Calculated properties

C at the Si site near the interface of nitrided SiO2 over 4H-SiC(11-20), 2.3 Å into the 4H-SiC from interface 1 by hybrid DFT (HSE06) (remark: one site in one model; one charge is only metastable; this method missed its lab check) => (+1/0) charge transition level above the VBM of 4H-SiC -0.30 eV, (0/-1) charge transition level above the VBM of 4H-SiC 3.45 eV, (0/-2) charge transition level above the VBM of 4H-SiC 3.40 eV, (-1/-2) charge transition level above the VBM of 4H-SiC 3.36 eV
interstitial C near the interface of Al2O3 on 4H-SiC(0001), 0.5 Å into the amorphous Al2O3 from interface 2, the C face, (000-1), of 4H-SiC against Al2O3, bonded to 1 C + 3 Si at charge +2, bonded to 2 Al + 1 C + 1 Si at charge -4 by HISS (remark: one site in one model; the glass itself may hold the carrier; includes a wider rearrangement of the stack; involves a charge that breaks a bond of the interface's own; not converged with the cell's size; the same calculation in HSE06 missed its lab check) => (-2/-3) charge transition level above the VBM of 4H-SiC 3.19 eV